DFT results

Ru(0001) with one hcp-bound O atom per four top-layer Ru atoms (2×2 periodicity), F atom (bonded to 3 Ru of the surface) of reacted NF3 (split into FN (on Ru) and 2 × F (on Ru)), 0.99 nm⁻² coverage by r2SCAN+rVV10 (remark: other products may be lower) -> shortest F–Ru bond length to the surface 2.20 angstrom, d_max(F–Ru_surf) 2.23 angstrom, z − z(top heavy atom of the adsorbate-free surface) 0.5 angstrom